1. a-InGaZnO$_{4}$ (cooling rate 3 K/ps), 12 non-hydroxyl O atoms (those within 4 Å of the defect) at interstitial H (charge +1; as a hydroxyl; nearest metals Zn at 2.4 Å, In at 2.7 Å, Zn at 2.9 Å, Ga at 3.0 Å and Zn at 3.0 Å): r2SCAN (remark: not checked against measurements; a learned potential made the glass; includes a lasting rearrangement of the glass; without the cell's charged background, about 0.2 eV higher per unit of positive charge) mean O 1s binding energy shift in the initial-state approximation, relative to the same atoms without the defect 0.04 eV